formula  space group  case  theory  ionization energy [eV]
AlBP$_{2}$  Pmn2$_{1}$, orthorhombic  (100) facet, slab thickness = 15.5 Å  HSE  5.52